Computed values

* OH-terminated α-Al2O3(0001) with a bridging OH density of 15.3 nm⁻², ordered monolayer of the aminosilane C8H21NSi (O-H* + R-SiMe2(NMe2) → O-SiMe2R* + HNMe2, R = butyl): optB88-vdW on rev-vdW-DF2 geometries (remark: this kind of calculation missed its lab check) packing density with the lowest energy per molecule among 2.04, 2.56 and 3.41 2.56 molecules/nm²
* β-Si3N4, N_i, net spin moment: 1 μB for charge -2, 0 μB for charge -3, metastable defect configuration for charge -2: DD-r²SCAN (remark: one charge is never the lowest (negative U); an unsure charge correction; such values missed their lab check) PL FWHM (0 K, electron capture, initial charge -2) 0.65 eV, emission FWHM at 0 K for hole capture in charge state -3 0.62 eV
* amorphous In3GaZn2O8 capped with amorphous HfO2, Hf atom (bonded to 6 O at 1.97 to 2.24 Å; 2.5 Å from the defect's centre; 0.6 Å into the amorphous HfO2 from the interface) at an O vacancy (charge +2; 1.6 Å into the amorphous In3GaZn2O8 from the interface) in a stack: r²SCAN ΔSCF on HSE06 geometries (remark: atoms' shifts narrowly missed their lab check; one small model of the interface; includes a wider rearrangement of the stack; the frozen core made Hf's shifts 21% too large in test molecules) Hf 4f binding energy shift relative to the average inside the defect-free amorphous HfO2 0.58 eV
* Br-doped 2H-MoSe2 (P63/mmc) with 1.56% of Se sites substituted (5.0×10²⁰ cm⁻³), layered bulk crystal, periodic neutral dopants, pristine r2SCAN+rVV10 cell, no SOC: r²SCAN on r²SCAN+rVV10 geometries (remark: not checked against measurements) height of the Fermi level above the conduction band bottom for rigid-band doping of the pure crystal to the same free-electron density 0.110 eV, N(E_F) of the undoped host with rigid bands filled to the same electron concentration 7.2e+21 per eV per cm³
* one Cl atom on free-standing monolayer h-BN with a divacancy: HSE06-D3(BJ) on r²SCAN+rVV10 geometries (remark: barely checked against measurements) BE at the most stable site (vs. gas-phase atom, positive if bound) 4.50 eV, energy relative to ½ Cl2 (at its deepest site) -3.19 eV, energy relative to an adatom on the pristine sheet (at its deepest site) -4.00 eV
* monoclinic HfO2 (space group P21/c, No. 14), technetium atom occupying a hafnium lattice site, total magnetic moment 0 μB for q = +3 and 1 μB for q = +2: DFT (r2SCAN) (remark: such energies were too low in their lab check) vertical optical emission energy, conduction band to defect, charge +3 before capture 3.79 eV
* intact Ga–O bond near the amorphous HfO2/amorphous InGaZnO4 interface, 1.4 Å into the amorphous InGaZnO4 from interface 1, total charge 0, reaction: among the atoms of Ga-O + H2, a step that breaks Ga-H, Ga-H and O-H and forms Ga-H, Ga-H and O-H: RPBE (remark: one path at one site in one model; a more direct path may be much lower; not checked against measurements) transition-state energy relative to the isolated neutral site and gas-phase H2 2.49 eV
* gas-phase reaction Hf(NHEt)(NMe2)3 → Hf(NMe2)3 + NHEt: r²SCAN-D4//PBE0-D3(BJ) (remark: not checked against measurements) bond dissociation energy at 298 K (as an enthalpy) 387.8 kJ mol⁻¹